Relaxed structures from a DFT study of interstitial H near the interface of SiO2 on 4H-SiC(1-100)

They can include metastable forms and reference structures, such as a clean host or a free molecule. Learned potentials proposed many of the starting structures, and made any amorphous part.

A periodic cell (C80H5O69Si112, net moment 1 μB), relaxed in r2SCAN:
266
Lattice="12.3112 0 0 0 10.0772 0 -0.1149 0.7693 25.09" pbc="T T T"
C 4.607 7.195 0.143
Si 7.636 5.167 0.18
Si 4.532 5.284 0.158
C 7.77 7.067 0.185
C 1.495 7.18 0.226
H 3.036 10.028 0.165
Si 10.76 5.14 0.343
Si 1.485 5.291 0.305
C 10.752 7.03 0.362
C 6.079 4.624 1.019
Si 3.027 2.778 1.107
C 9.16 4.54 1.122
Si 3.056 7.761 1.124
Si 6.168 7.756 1.056
C 6.178 9.664 1.148
Si -0.005 2.651 1.157
Si 9.203 2.696 1.222
C -0.003 4.535 1.166
C 3.042 4.675 1.171
Si 9.225 7.75 1.19
Si 12.289 7.757 1.177
C 3.046 9.624 1.187
C 9.204 9.644 1.164
C 12.243 9.636 1.183
Si 6.111 2.816 1.426
Si 1.507 0.194 2.038
Si 4.589 0.197 2.016
C 1.536 2.086 2.022
C 4.527 2.076 1.98
Si 7.686 0.183 2.089
Si 10.735 0.183 2.091
C 7.681 2.063 2.072
C 10.754 2.078 2.062
C 6.156 7.108 2.849
Si 6.117 5.166 2.879
Si 9.192 5.215 2.92
Si 12.292 5.198 2.944
Si 3.049 5.253 2.944
C 3.059 7.14 2.907
C 9.216 7.11 2.938
C 12.293 7.101 2.935
Si 1.528 2.707 3.812
Si 4.612 2.732 3.776
Si 7.637 2.725 3.823
Si 10.746 2.702 3.833
C 1.517 4.595 3.832
C 4.573 4.614 3.807
C 7.67 4.607 3.808
C 10.738 4.59 3.809
Si 1.522 7.748 3.818
Si 4.614 7.747 3.776
Si 7.667 7.731 3.806
Si 10.755 7.732 3.83
C 1.508 9.636 3.815
C 4.604 9.638 3.794
C 7.677 9.62 3.839
C 10.743 9.622 3.846
Si 3.058 0.192 4.692
Si 6.132 0.186 4.705
Si 9.21 0.188 4.73
Si 12.288 0.186 4.717
C -0.02 2.082 4.703
C 3.062 2.085 4.689
C 6.121 2.071 4.697
C 9.205 2.083 4.715
Si 1.514 5.224 5.609
Si 4.588 5.23 5.579
Si 7.671 5.229 5.585
Si 10.741 5.223 5.592
C 1.518 7.12 5.6
C 4.604 7.126 5.567
C 7.673 7.12 5.586
C 10.751 7.115 5.602
Si -0.029 2.706 6.48
Si 3.05 2.704 6.462
Si 6.129 2.702 6.457
Si 9.214 2.705 6.488
C 3.056 4.595 6.493
C 6.125 4.592 6.458
C 9.211 4.594 6.483
C 12.274 4.596 6.492
Si -0.025 7.741 6.496
Si 3.065 7.742 6.476
Si 6.138 7.744 6.47
Si 9.212 7.743 6.486
C -0.026 9.629 6.492
C 3.053 9.631 6.472
C 6.136 9.628 6.477
C 9.218 9.631 6.499
C 4.593 2.077 7.326
Si 4.594 10.259 7.35
C 1.502 2.079 7.354
C 7.669 2.079 7.353
C 10.756 2.087 7.395
Si 1.512 10.262 7.369
Si 7.675 10.263 7.368
Si 10.755 10.266 7.392
Si 6.126 5.222 8.23
C 6.148 7.114 8.241
Si 3.057 5.219 8.279
Si 9.213 5.225 8.262
Si 12.266 5.224 8.278
C -0.034 7.117 8.283
C 3.065 7.115 8.265
C 9.215 7.119 8.264
Si 1.491 2.696 9.124
Si 4.596 2.702 9.078
Si 7.668 2.706 9.12
C 1.493 4.586 9.149
C 7.66 4.593 9.097
Si 1.518 7.741 9.15
Si 4.625 7.729 9.139
Si 7.679 7.746 9.148
C 4.6 9.613 9.119
C 7.684 9.631 9.142
Si 10.756 2.712 9.184
C 4.612 4.591 9.166
C 10.732 4.603 9.211
Si 10.735 7.747 9.18
C 1.505 9.628 9.152
C 10.76 9.636 9.173
C 3.056 2.045 9.913
C 6.113 2.067 9.959
C 9.2 2.077 10.022
Si 3.064 10.224 10.006
Si 6.132 10.261 9.992
Si 9.22 10.271 10.045
C -0.011 2.096 10.109
Si -0.019 10.269 10.082
Si 7.65 5.232 10.843
Si 1.486 5.232 10.916
C 1.521 7.123 10.93
C 4.666 7.11 10.927
C 7.684 7.13 10.935
Si 4.651 5.216 10.979
Si 10.722 5.255 11.018
C 10.716 7.148 10.992
Si 3.038 2.696 11.611
Si 6.071 2.672 11.711
C 3.037 4.584 11.746
Si 9.213 2.682 11.794
C 9.125 4.559 11.775
Si 3.113 7.693 11.774
Si -0.026 7.761 11.809
Si 6.176 7.797 11.828
C 3.076 9.564 11.793
C 6.141 9.671 11.762
C 9.224 9.69 11.837
Si -0.012 2.751 11.927
C 6.21 4.545 11.857
C -0.042 4.646 11.929
Si 9.179 7.813 11.873
C -0.017 9.623 11.881
C 1.614 2.045 12.649
C 4.518 2.085 12.591
C 7.606 2.111 12.632
C 10.737 2.084 12.718
Si 1.57 10.218 12.686
Si 4.594 10.271 12.651
Si 7.651 10.323 12.674
Si 10.764 10.288 12.79
O 8.701 4.939 13.149
O 3.283 6.921 13.231
O 12.244 7.103 13.313
Si 7.157 4.442 13.52
Si 2.991 5.329 13.452
O 6.383 7.486 13.458
O 8.977 7.556 13.508
Si 0.083 5.504 13.613
H 10.668 2.475 13.743
O 7.31 2.83 13.887
O 2.124 2.516 13.952
Si 3.768 2.767 14.123
H 4.628 9.814 14.056
O 1.564 5.242 14.198
O 1.721 9.713 14.221
O 7.611 9.711 14.19
O 4.006 4.396 14.328
Si 7.656 8.081 14.332
O 10.821 9.822 14.365
O 11.378 5.089 14.799
O 6.652 5.116 14.866
O 4.203 2.065 15.488
O 2.79 7.733 15.737
Si 1.757 8.991 15.661
O 7.646 7.797 15.927
Si 11.184 9.399 15.89
O 0.233 8.509 15.961
O 11.017 3.087 16.444
Si 11.33 4.675 16.36
Si 6.106 5.152 16.381
O 5.074 6.402 16.453
O 9.952 8.659 16.6
O 11.508 0.603 16.806
Si 3.985 7.519 16.824
O 2.276 10.087 16.753
Si 4.195 2.828 16.915
O 5.484 3.775 16.961
O 2.951 3.85 17.082
O 0.445 4.923 17.129
O 10.119 5.44 17.092
O 4.623 9.018 17.092
Si 8.501 8.337 17.233
O 7.414 5.259 17.28
Si 11.693 2.027 17.463
O 0.932 2.416 17.711
Si 3.585 10.141 17.72
Si 1.529 3.92 17.825
O 4.168 1.565 17.937
Si 8.794 5.526 18.017
O 7.768 9.625 17.953
O 3.25 7.092 18.211
O 8.672 7.135 18.348
O 11.024 2.147 18.925
O 8.888 4.362 19.167
O 3.19 9.582 19.194
O 1.807 4.332 19.362
Si 8.019 10.187 19.486
Si 3.336 8.001 19.552
O 9.595 9.784 19.601
O 7.886 1.771 19.778
O 4.821 7.754 20.137
Si 8.562 3.229 20.312
O 11.7 8.149 20.326
Si 11.283 2.153 20.525
O 2.093 7.588 20.473
O 7.021 9.295 20.466
Si 10.679 9.365 20.722
Si 1.204 4.335 20.859
O 0.2 3.075 21.009
O 11.543 10.709 21.03
O 9.903 2.773 21.103
O 0.383 5.729 21.054
Si 0.612 7.336 21.061
Si 6.112 8.05 21.058
O 6.93 6.652 21.243
O 7.772 4.146 21.445
O 2.439 4.144 21.927
O 9.679 8.963 21.921
Si 7.807 5.626 22.154
O 9.236 6.412 22.355
O 5.491 8.332 22.519
O 0.611 7.9 22.564
Si 9.378 7.89 23.056
O 2.934 8.96 23.096
Si 2.739 4.508 23.475
Si 1.403 8.788 23.636
Si 4.467 8.91 23.603
O 4.104 5.406 23.735
O 7.319 5.386 23.708
O 0.776 10.306 23.673
O 4.973 10.486 23.719
O 7.66 0.908 23.834
O 10.506 0.879 23.876
O 1.46 5.427 23.89
O 7.992 8.241 23.878
H 6.438 3.306 24.039
H 10.699 5.49 24.023
O 10.649 8.13 24.035
Si 6.195 1.046 24.544
O 2.863 3.258 24.544
Si 11.996 1.04 24.559
Si 9.09 1.203 24.599
O 5.987 2.743 24.695
O -0.086 2.659 24.76
O 9.059 2.829 24.8

A periodic cell (C80H5O69Si112, charge -1), relaxed in r2SCAN:
266
Lattice="12.3112 0 0 0 10.0772 0 -0.1149 0.7693 25.09" pbc="T T T"
Si 7.62 5.175 0.207
Si 4.545 5.288 0.189
C 7.756 7.072 0.224
C 4.616 7.197 0.174
H 3.054 10.024 0.192
Si 1.487 5.292 0.326
C 1.497 7.18 0.254
Si 10.75 5.142 0.364
C 10.746 7.034 0.386
Si 6.111 2.656 1.113
Si 3.044 2.772 1.13
C 9.156 4.537 1.139
C 6.081 4.565 1.067
Si 3.071 7.764 1.143
Si 6.166 7.831 1.082
Si 12.3 2.647 1.171
Si 9.18 2.689 1.235
C -0.006 4.534 1.184
C 3.042 4.671 1.191
Si 9.208 7.764 1.201
Si 12.286 7.759 1.194
C 3.044 9.625 1.216
C 12.234 9.637 1.206
C 9.18 9.652 1.164
C 6.146 9.617 1.262
Si 1.507 0.189 2.05
Si 4.636 0.173 2.009
C 1.535 2.084 2.04
C 4.563 2.087 1.996
Si 7.611 0.165 2.055
Si 10.708 0.181 2.091
C 7.636 2.075 2.069
C 10.745 2.077 2.08
Si 6.114 5.207 2.885
Si 9.18 5.209 2.922
C 3.059 7.131 2.933
C 6.151 7.087 2.881
Si 3.054 5.244 2.954
Si 12.287 5.197 2.956
C 9.209 7.106 2.956
C 12.289 7.098 2.955
Si 1.519 2.7 3.822
Si 4.578 2.693 3.787
Si 7.653 2.69 3.823
Si 10.742 2.696 3.84
C 4.586 4.584 3.816
C 7.651 4.579 3.813
C 10.731 4.586 3.826
Si 1.519 7.743 3.83
Si 7.659 7.737 3.815
Si 10.746 7.729 3.839
Si 4.614 7.752 3.791
C 1.5 9.63 3.835
C 4.58 9.636 3.835
C 1.515 4.59 3.851
C 7.684 9.622 3.862
C 10.735 9.617 3.858
Si 3.051 0.174 4.71
Si 6.127 0.172 4.703
Si 9.2 0.172 4.738
Si 12.279 0.178 4.723
C 3.047 2.072 4.707
C 6.115 2.07 4.697
C 9.204 2.072 4.727
C 12.284 2.077 4.72
Si 1.508 5.22 5.621
Si 4.591 5.218 5.585
Si 7.66 5.219 5.587
Si 10.737 5.22 5.601
C 1.512 7.115 5.62
C 4.598 7.114 5.588
C 7.671 7.11 5.603
C 10.747 7.111 5.62
Si 3.045 2.697 6.473
Si 6.125 2.694 6.458
Si 9.208 2.698 6.494
Si 12.277 2.7 6.489
C 3.053 4.588 6.506
C 6.121 4.583 6.475
C 9.206 4.588 6.494
C 12.269 4.59 6.508
Si -0.031 7.737 6.508
Si 3.061 7.736 6.49
Si 6.135 7.738 6.479
Si 9.207 7.738 6.497
C 3.041 9.625 6.5
C 6.132 9.624 6.493
C 9.217 9.626 6.521
C 12.279 9.625 6.508
C 4.589 2.07 7.338
C 1.497 2.074 7.369
C 7.664 2.073 7.364
C 10.75 2.082 7.409
Si 1.504 10.255 7.384
Si 4.59 10.251 7.36
Si 7.671 10.255 7.377
Si 10.751 10.26 7.404
Si 6.123 5.217 8.238
Si 3.054 5.216 8.287
Si 9.208 5.222 8.269
Si 12.262 5.22 8.288
C -0.038 7.113 8.301
C 3.061 7.111 8.285
C 6.145 7.109 8.258
C 9.212 7.115 8.282
Si 1.487 2.692 9.135
Si 4.593 2.697 9.086
Si 7.663 2.7 9.127
C 7.656 4.589 9.11
C 4.596 9.61 9.136
Si 10.751 2.707 9.193
C 1.489 4.582 9.163
C 4.608 4.587 9.179
C 10.728 4.599 9.223
Si 1.513 7.737 9.163
Si 4.622 7.726 9.151
Si 7.675 7.742 9.161
Si 10.731 7.743 9.193
C 1.499 9.624 9.171
C 7.68 9.627 9.159
C 10.757 9.632 9.191
C 3.053 2.042 9.927
C 6.109 2.064 9.972
C 9.195 2.074 10.034
Si 3.06 10.221 10.018
Si 6.128 10.257 10.004
C -0.015 2.093 10.123
Si -0.024 10.265 10.096
Si 9.216 10.267 10.057
Si 1.484 5.23 10.927
Si 7.648 5.229 10.853
C 1.518 7.121 10.947
C 4.664 7.107 10.944
Si 4.648 5.214 10.989
Si 10.719 5.252 11.027
C 7.681 7.127 10.952
C 10.712 7.145 11.009
Si 3.036 2.693 11.621
Si 6.068 2.671 11.722
Si 9.209 2.681 11.803
C 3.034 4.582 11.758
C 9.122 4.557 11.787
Si 3.11 7.691 11.787
Si -0.03 7.758 11.823
Si 6.174 7.795 11.844
C 3.074 9.563 11.808
C 6.138 9.67 11.777
Si -0.015 2.749 11.937
C 6.207 4.544 11.87
C -0.045 4.644 11.941
Si 9.176 7.811 11.889
C -0.02 9.621 11.899
C 9.221 9.688 11.853
C 4.516 2.084 12.604
C 7.603 2.112 12.644
C 1.612 2.043 12.662
C 10.734 2.083 12.73
Si 1.568 10.216 12.7
Si 4.591 10.27 12.664
Si 7.648 10.323 12.685
Si 10.761 10.287 12.804
O 8.699 4.939 13.161
O 3.279 6.922 13.247
O 12.241 7.1 13.329
Si 7.155 4.443 13.531
Si 2.989 5.329 13.462
O 6.383 7.492 13.478
O 8.974 7.559 13.527
Si 0.081 5.501 13.625
H 10.664 2.475 13.754
O 7.309 2.831 13.899
O 2.123 2.515 13.965
Si 3.767 2.769 14.135
H 4.625 9.817 14.071
O 1.562 5.239 14.209
O 1.722 9.712 14.235
O 7.61 9.718 14.205
O 4.005 4.398 14.338
Si 7.655 8.088 14.352
O 10.822 9.826 14.381
O 11.38 5.084 14.813
O 6.652 5.12 14.877
O 4.203 2.076 15.504
Si 1.76 8.998 15.68
O 2.793 7.74 15.763
O 7.651 7.816 15.948
Si 11.188 9.412 15.909
O 0.236 8.519 15.98
Si 11.332 4.686 16.379
Si 6.113 5.165 16.395
O 11.016 3.1 16.473
O 5.082 6.417 16.463
O 9.956 8.676 16.62
O 11.52 0.62 16.814
Si 3.994 7.533 16.848
O 2.281 10.102 16.762
Si 4.196 2.845 16.93
O 5.487 3.789 16.972
O 2.955 3.868 17.098
O 0.449 4.937 17.144
O 10.123 5.464 17.096
O 4.627 9.036 17.102
O 7.422 5.273 17.288
Si 8.505 8.357 17.259
Si 11.7 2.039 17.488
O 0.941 2.431 17.721
Si 3.588 10.155 17.734
Si 1.534 3.937 17.848
O 4.17 1.58 17.949
Si 8.802 5.54 18.033
O 7.78 9.647 17.977
O 3.274 7.107 18.239
O 8.677 7.149 18.363
O 11.041 2.152 18.949
O 8.908 4.368 19.164
O 3.187 9.599 19.203
O 1.813 4.347 19.381
Si 8.03 10.214 19.518
Si 3.346 8.022 19.582
O 9.605 9.799 19.628
O 7.907 1.799 19.79
O 4.828 7.796 20.169
Si 8.571 3.26 20.34
O 11.705 8.167 20.36
O 2.093 7.605 20.48
O 7.023 9.334 20.487
Si 11.292 2.169 20.553
Si 10.682 9.382 20.761
Si 1.217 4.353 20.888
O 0.215 3.09 21.023
O 11.551 0.649 21.054
O 9.918 2.802 21.119
O 0.393 5.746 21.071
Si 0.62 7.354 21.093
Si 6.117 8.09 21.103
O 6.937 6.693 21.252
O 7.797 4.203 21.443
O 2.451 4.16 21.948
O 9.681 8.989 21.954
Si 7.809 5.669 22.18
H 6.022 2.119 22.322
O 9.25 6.446 22.351
O 0.639 7.914 22.59
O 5.507 8.381 22.557
Si 9.379 7.908 23.089
O 2.959 8.979 23.143
Si 2.753 4.518 23.505
O 7.715 0.955 23.701
Si 6.175 1.558 23.67
O 7.32 5.483 23.722
Si 1.43 8.802 23.671
Si 4.504 8.981 23.665
O 0.777 10.31 23.7
O 4.101 5.428 23.761
O 4.964 10.537 23.775
O 10.502 0.879 23.897
O 1.459 5.424 23.911
O 8.005 8.257 23.917
H 10.694 5.494 24.043
O 10.664 8.127 24.055
Si 11.983 1.036 24.58
Si 9.053 1.209 24.583
O 2.863 3.262 24.566
O 6.002 2.831 24.681
O -0.085 2.657 24.778
O 9.083 2.832 24.82

A periodic cell (C80H5O69Si112, charge -1), relaxed in r2SCAN:
266
Lattice="12.3112 0 0 0 10.0772 0 -0.1149 0.7693 25.09" pbc="T T T"
Si 7.667 5.193 0.12
Si 4.546 5.295 0.159
C 7.768 7.122 0.228
C 1.513 7.221 0.249
C 4.627 7.206 0.163
H 3.061 10.054 0.174
Si 10.758 5.207 0.318
Si 1.495 5.332 0.319
C 10.752 7.103 0.374
C 6.104 4.607 1.027
Si 6.113 2.724 1.121
Si 3.042 2.814 1.128
C 9.179 4.595 1.135
Si 3.082 7.791 1.128
Si 6.178 7.791 1.072
Si 0.005 2.699 1.164
Si 9.209 2.755 1.232
C -0.004 4.585 1.17
C 3.051 4.705 1.187
Si 9.225 7.796 1.217
Si 12.297 7.801 1.184
C 3.067 9.662 1.202
C 6.189 9.681 1.151
C 9.215 9.698 1.175
C 12.26 9.68 1.197
Si 1.52 0.23 2.043
Si 4.619 0.235 2.015
C 1.546 2.124 2.044
C 4.571 2.134 2.009
Si 7.685 0.225 2.078
Si 10.742 0.225 2.092
C 7.651 2.122 2.063
C 10.765 2.121 2.08
Si 6.129 5.243 2.857
Si 9.199 5.249 2.911
Si 12.293 5.237 2.945
Si 3.062 5.279 2.946
C -0.01 7.137 2.948
C 6.158 7.143 2.871
C 3.07 7.168 2.924
C 9.223 7.144 2.969
Si 1.529 2.737 3.822
Si 4.587 2.738 3.797
Si 7.665 2.736 3.822
Si 10.759 2.736 3.837
C 1.524 4.627 3.844
C 4.603 4.627 3.804
C 7.66 4.623 3.8
C 10.743 4.623 3.824
Si 1.528 7.776 3.825
Si 4.617 7.778 3.788
Si 7.676 7.765 3.816
Si 10.763 7.764 3.841
C 1.517 9.665 3.827
C 4.612 9.668 3.806
C 7.683 9.654 3.845
C 10.753 9.654 3.856
Si -0.016 0.213 4.724
Si 3.064 0.211 4.7
Si 6.139 0.213 4.707
Si 9.217 0.21 4.732
C -0.015 2.11 4.72
C 3.06 2.108 4.707
C 6.127 2.107 4.695
C 9.213 2.108 4.719
Si 1.515 5.251 5.617
Si 4.6 5.25 5.581
Si 7.669 5.25 5.582
Si 10.748 5.251 5.599
C 1.522 7.146 5.613
C 4.606 7.148 5.58
C 7.677 7.143 5.597
C 10.759 7.142 5.618
Si -0.025 2.73 6.49
Si 3.053 2.727 6.476
Si 6.134 2.726 6.461
Si 9.217 2.728 6.492
C 3.062 4.618 6.498
C 6.13 4.614 6.468
C 9.213 4.618 6.486
C 12.278 4.619 6.505
Si -0.02 7.765 6.507
Si 3.067 7.763 6.487
Si 6.142 7.766 6.477
Si 9.217 7.766 6.493
C -0.02 9.653 6.504
C 3.057 9.653 6.485
C 6.141 9.655 6.485
C 9.223 9.655 6.508
C 4.598 2.098 7.335
C 1.506 2.1 7.367
C 7.673 2.1 7.36
C 10.758 2.109 7.403
Si 1.516 10.282 7.382
Si 4.598 10.279 7.36
Si 7.68 10.283 7.376
Si 10.76 10.286 7.401
Si 6.128 5.241 8.237
C 6.149 7.134 8.249
Si 3.06 5.24 8.286
Si 9.214 5.245 8.266
Si 12.268 5.243 8.288
C -0.03 7.137 8.295
C 3.066 7.135 8.277
C 9.218 7.139 8.272
Si 1.494 2.713 9.137
Si 4.599 2.719 9.088
Si 7.669 2.722 9.13
C 7.661 4.609 9.104
Si 4.626 7.746 9.148
C 4.602 9.63 9.131
Si 10.756 2.728 9.193
C 1.495 4.603 9.159
C 4.613 4.608 9.173
C 10.732 4.62 9.218
Si 1.52 7.758 9.163
Si 7.681 7.763 9.154
Si 10.738 7.764 9.189
C 1.508 9.645 9.166
C 7.687 9.648 9.152
C 10.763 9.653 9.185
C 3.059 2.06 9.925
C 6.114 2.081 9.969
C 9.201 2.093 10.032
Si 3.066 10.239 10.021
Si 6.135 10.275 10.004
C -0.011 2.111 10.117
Si -0.018 10.284 10.098
Si 9.222 10.287 10.058
Si 1.486 5.245 10.929
Si 7.65 5.243 10.852
C 1.522 7.137 10.943
C 4.666 7.122 10.934
C 7.685 7.143 10.937
Si 4.649 5.227 10.989
Si 10.72 5.268 11.028
C 10.717 7.161 10.997
Si 3.038 2.707 11.625
Si 6.068 2.679 11.725
Si 9.211 2.691 11.808
C 3.036 4.595 11.757
C 9.121 4.569 11.787
Si 3.115 7.704 11.787
Si -0.028 7.773 11.821
Si 6.177 7.807 11.831
C 3.077 9.576 11.809
C 6.142 9.681 11.771
C 9.226 9.701 11.849
Si -0.016 2.762 11.936
C 6.209 4.553 11.861
C -0.045 4.658 11.939
Si 9.181 7.824 11.876
C -0.016 9.635 11.901
C 4.515 2.095 12.61
C 7.605 2.114 12.644
C 1.608 2.054 12.656
C 10.736 2.094 12.73
Si 1.572 10.225 12.714
Si 4.596 10.28 12.667
Si 7.652 10.323 12.692
Si 10.763 10.296 12.817
O 8.691 4.944 13.161
O 3.287 6.929 13.239
O 12.235 7.113 13.322
Si 7.146 4.448 13.529
Si 2.986 5.339 13.467
O 6.386 7.481 13.452
O 8.982 7.553 13.502
Si 0.072 5.515 13.631
H 10.672 2.487 13.755
O 7.305 2.835 13.894
O 2.108 2.537 13.954
Si 3.751 2.772 14.147
H 4.637 9.819 14.069
O 1.556 5.258 14.205
O 1.736 9.729 14.25
O 7.612 9.694 14.2
O 3.988 4.399 14.347
Si 7.659 8.06 14.338
O 10.819 9.835 14.391
O 11.365 5.102 14.809
O 6.6 5.113 14.853
O 4.148 2.05 15.507
O 2.779 7.714 15.743
Si 1.758 8.981 15.689
O 7.645 7.721 15.911
Si 11.163 9.365 15.917
O 0.23 8.5 15.954
O 11.081 2.999 16.326
Si 11.318 4.604 16.354
Si 6.077 5.124 16.383
O 5.039 6.367 16.464
O 9.943 8.566 16.572
Si 3.963 7.49 16.848
O 2.275 10.044 16.81
O 11.453 0.535 16.887
Si 4.17 2.796 16.95
O 5.458 3.74 16.942
O 0.424 4.86 17.133
O 10.084 5.279 17.117
O 4.622 8.981 17.093
O 2.932 3.814 17.16
O 7.397 5.218 17.243
Si 8.502 8.223 17.241
Si 11.669 1.996 17.459
O 0.917 2.351 17.722
Si 3.603 10.095 17.764
Si 1.49 3.864 17.872
O 7.733 9.483 17.938
O 4.176 1.524 17.953
Si 8.757 5.396 18.052
O 3.216 7.078 18.227
O 8.695 7.021 18.338
O 10.959 2.267 18.871
O 8.774 4.223 19.166
O 3.265 9.536 19.244
O 1.708 4.287 19.411
Si 7.948 10.047 19.485
Si 3.34 7.943 19.603
O 9.546 9.696 19.591
O 7.727 1.603 19.701
O 4.791 7.594 20.199
Si 8.301 3.09 20.318
O 11.627 8.173 20.435
Si 11.137 2.199 20.488
O 2.034 7.609 20.471
O 7 9.105 20.454
Si 10.631 9.434 20.756
O 11.558 0.685 20.892
Si 1.093 4.342 20.909
O 9.686 2.591 21.051
O -0.006 3.167 21.051
O 0.342 5.768 21.1
Si 0.568 7.37 21.111
Si 6.152 7.817 21.08
O 6.975 6.445 21.202
O 7.355 3.928 21.312
O 2.338 4.114 21.966
O 9.677 9.315 22.049
H 9.323 4.691 22.079
Si 8.043 5.434 22.101
O 9.123 6.809 22.334
O 5.519 8.187 22.54
O 0.632 7.927 22.615
Si 9.307 8.159 23.101
O 2.978 8.969 23.117
Si 2.718 4.519 23.488
Si 4.533 8.884 23.585
O 4.071 5.433 23.746
O 7.44 5.419 23.694
Si 1.444 8.828 23.653
O 0.817 10.351 23.695
O 5.053 10.444 23.686
O 7.682 1.015 23.845
O 10.541 0.974 23.9
O 1.452 5.452 23.916
H 10.685 5.578 23.991
O 7.962 8.495 24.009
O 10.62 8.298 24.084
Si 6.199 1.135 24.529
Si 12.026 1.089 24.567
Si 9.104 1.278 24.592
O 2.854 3.282 24.577
O 5.928 2.734 24.748
O -0.039 2.706 24.78
O 9.119 2.894 24.827
